Simulation summary

When tetragonal Pb$_2$AlNbO$_6$ (P4/mmm) (+2% [110] uniaxial strain) is calculated with PBE, the E$_{strained}$ − E$_{unstrained}$ is 3.717 meV atom⁻¹ and the uniaxial normal stress (compression negative) is 4.799 GPa.
We ran PET-OMAD-S (machine-learned potential) on monoclinic HfTi$_3$O$_8$ (Pm) (-1% equibiaxial strain in (001)) and found that its E$_{strained}$ − E$_{unstrained}$ is 0.535 meV atom⁻¹ and its average in-plane stress (tensile positive) is -0.483 GPa.